Calculated properties

r²SCAN+D3(BJ) run on Hf3ZrTeS4Se3 (Cm) finished: energy relative to the composition-weighted average of Hf₃ZrS₅Se₃ and Hf₃ZrTe₅Se₃ in their Cm forms = 3.629 meV/atom